Simulation summary

With DFT-PBEsol, we obtain for Al3 Rh5 (space group Cmmm, #65) (on the lattice of Pd5Al3) a D(E) averaged from about 0.2 eV below to about 0.2 eV above EF of 0.851 states/eV per atom.
With DFT (LDA), we obtain for Hg6 S4 Se1 Te1 (space group P3m1, #156) (-2% uniaxial strain along [11-20]) a strain energy Es of 1.252 meV per atom and an applied uniaxial stress (σ > 0 for tension) of -0.815 GPa.
Calculations on Bi1 Na2 S2 Sc1 Se2 (space group P2/m, #10) (+0.5% biaxial strain in the (001) plane) with DFT (r2SCAN) yield a theoretical lowest direct bandgap of 2.166 eV.
Measurements on LaTaN2O (phase not stated) find an optical gap of 2.0 eV (powder, diffuse reflectance onset). With AM05, we obtain for LaTaN2O (space group Fmmm) (started as C2/m) a theoretical bandgap energy of 0.57 eV.
With PET-MAD-S 1.6+D3(BJ) (machine-learned potential), we obtain for Hf4 S3 Se7 Sn1 (space group P3m1, #156) (+0.8% uniaxial strain along [1-100]) a volume of 24.5 Å^3/atom.
In experiments on YCuO2 (phase not stated), the optical gap is 3.5 eV. Calculations on 2H-YCuO2 with vdW-DF-cx yield a theoretical bandgap energy of 2.75 eV.
With DFT (r2SCAN), we obtain for Mn1 Sn1 (space group C2/m, #12) a longitudinal sound speed in the polycrystalline material of 3.767 km/s, a S-wave velocity of the polycrystalline material of 2.335 km/s and a θD from elastic constants of 282.8 K.
Calculations on Ba3 O6 Se1 (space group R-3, #148) with DFT-PBEsol yield a lowest zone-centre optic mode frequency (negative when imaginary) of 60.75 cm-1.
Calculations on Co1 Hf1 Ni1 Si2 (space group Cccm, #66) (+2.4% biaxial strain in the (001) plane) with AM05 yield a D(E) averaged from about 0.2 eV below to about 0.2 eV above EF of 0.625 states/eV per atom.
Calculations on beta-trilithium nitride with DFT-PBEsol yield a hole eff. mass (directional harmonic avg.) of 1.148 m_0.
Calculations on ordered Sn2ZnSe2.5Te0.5 (space group P3m1, #156) with DFT (r2SCAN) yield a density of 4.596 g/cm3, a mean nearest-neighbour distance of 2.658 Å, a lattice constant a of 4.014 Å, a c-axis lattice parameter of 29.21 Å and a mean Sn-site bond distance (CN = 4) of 3.099 Å.
With DFT (r2SCAN), we obtain for B2 PdAl (space group Pm-3m) a volume of 14.2 Å^3/atom.